Formula  Symmetry  System  Functional  Frequency below which heat is carried in 100 nm grains (50%) [cm-1]  Frequency below which heat is carried in 100 nm grains (90%) [cm-1]
Rb2Zn3S4  Ibam  at 300 K  r²SCAN  47  131
ZnBeSe2  Cm  at 600 K  r²SCAN  66  155
ZnMg$_{2}$SeS$_{2}$  Cmc2$_{1}$, orthorhombic  temperature: 300 K  r²SCAN  69  166
SnCa$_{2}$SrSe$_{4}$  P2/m, monoclinic  temperature: 300 K  r²SCAN+rVV10  67  150
Mn$_{3}$TeO$_{6}$  R-3, rhombohedral  temperature: 300 K  r²SCAN+U  67  169
NiSeO$_{4}$  Cmcm, orthorhombic  temperature: 600 K  r²SCAN+U  93  211
InSrAs  Pnma, orthorhombic  temperature: 300 K  r²SCAN+rVV10  47  103
Nb2Co2AlBi  I-42d  at 600 K  r²SCAN  76  162
Fe12O13  P1  at 600 K  r²SCAN+U  72  183
AgCrZrS4  Imma  at 600 K  r²SCAN  46  182
Sn$_{2}$CaN$_{2}$  R-3m, rhombohedral  temperature: 300 K  r²SCAN+rVV10  91  239
AlCdGd$_{3}$S$_{7}$  P6$_{3}$, hexagonal  temperature: 300 K  r²SCAN  38  109